Computed values

When cubic Li₄Mg₃HgAs₄ (P4̄3m, cubic) is calculated with HSE06, the calculated least direct gap is 1.41 eV.